Calculated properties

C11H14Cl2F4N2OOs [P-1]
functional: r2SCAN+rVV10
volume magnetization μ0M: 0.066 T